{"compound": "La3Cu3Sb4", "space_group": "I-43d", "system": "Sb vacancy", "method": "r2SCAN with HSE06 band edges", "unpaired electrons (charge 0)": 1, "unpaired electrons (charge -1)": 0.00}